Calculated properties

| compound | symmetry | case | method | result |
|---|---|---|---|---|
| HfTi<sub>2</sub>Te<sub>6</sub> | - | Hf<sub>Ti</sub><sup>0</sup> defect in a sheet, 36-atom host supercell | r²SCAN | calculated energy gap between occupied and unoccupied states 0.000 eV |
| PbBi2TeSe3 | P2/m | - | rev-vdW-DF2 | excess enthalpy over a mechanical mixture of R-3m PbBi<sub>2</sub>Te<sub>4</sub> and R-3m PbBi<sub>2</sub>Se<sub>4</sub> -8.329 meV per atom |